First-principles data

compound & space group & case & functional & result \\
\hline
InGa3AsBi3 & Pmm2, #25 & - & r2SCAN & unit-cell parameter a 4.429 Å; unit-cell edge length b 4.426 Å; c 12.67 Å; crystallographic density Dx 6.858 g/cc; mean nearest-neighbour distance 2.688 Å; average distance from Bi to its 4 nearest neighbors 2.777 Å \\
Mg3Sc4Se8 & C2/m & Mn substituting for Mg (site 1 of 2), 1 in 6 & PBEsol & unit-cell parameter a 10.76 Å; unit-cell edge length b 10.75 Å; c 7.612 Å; doped-site bond distance d_avg, averaged over the 6 nearest neighbours 2.674 Å; relative change in volume per atom -0.601 % \\
CaPtF6 & R-3, #148 & antimony dopant on a platinum site (SbPt), 1 in 4 & r2SCAN & unit-cell parameter a 5.285 Å; c 15.00 Å; doped-site bond distance d_avg, averaged over the 6 nearest neighbours 2.031 Å; relative change in volume per atom 3.290 % \\
Au6Cu & P4/mmm, #123 & - & r2SCAN & unit-cell parameter a 3.969 Å; c 8.032 Å \\
Cd3PtAu2 & P4/mmm, #123 & - & r2SCAN & unit-cell parameter a 3.035 Å; c 11.90 Å; crystallographic density Dx 14.03 g/cc; mean nearest-neighbour distance 2.898 Å; average distance from Pt to its 12 nearest neighbors 2.910 Å \\
fergusonite LuTaO4 & C2/c, #15 & chromium dopant on a lutetium site (CrLu), 1 in 4 & HSE06 & unit-cell parameter a 6.847 Å; unit-cell edge length b 10.85 Å; c 4.956 Å; doped-site bond distance d_avg, averaged over the 8 nearest neighbours 2.324 Å; relative change in volume per atom -2.211 % \\
Cu2CdSiSe2Te2 & C2, #5 & antimony dopant on a silicon site (SbSi), 1 in 5 & r2SCAN & unit-cell parameter a 8.468 Å; unit-cell edge length b 11.49 Å; c 5.980 Å; doped-site bond distance d_avg, averaged over the 4 nearest neighbours 2.759 Å; relative change in volume per atom 2.287 % \\
Rb2CdCl2Br2 & I4/mmm & - & HSE06 & unit-cell parameter a 5.296 Å; c 17.04 Å; crystallographic density Dx 3.572 g/cc; mean nearest-neighbour distance 2.910 Å; average distance from Rb to its 9 nearest neighbors 3.622 Å \\
Hf2Ge & I4/mcm & Nb substituting for Hf, 1 in 16 & r2SCAN & unit-cell parameter a 6.562 Å; c 5.275 Å; doped-site bond distance d_avg, averaged over the 15 nearest neighbours 3.175 Å; relative change in volume per atom -0.837 % \\
Sb2Se2Te & R-3m, #166 & gold dopant on an antimony site (AuSb), 1 in 26 & r²SCAN+rVV10 & unit-cell parameter a 4.101 Å; c 29.47 Å; doped-site bond distance d_avg, averaged over the 6 nearest neighbours 2.863 Å; relative change in volume per atom -1.428 % \\
ZrTi2NiSi4 & Pm, #6 & - & r2SCAN & unit-cell parameter a 5.102 Å; unit-cell edge length b 3.688 Å; c 6.316 Å \\
In3Al4As7 & Cm, #8 & phosphorus dopant on an arsenic site (PAs) (site 1 of 7), 1 in 21 & r2SCAN & unit-cell parameter a 7.159 Å; unit-cell edge length b 4.133 Å; c 23.81 Å; doped-site bond distance d_avg, averaged over the 4 nearest neighbours 2.434 Å; relative change in volume per atom -0.502 % \\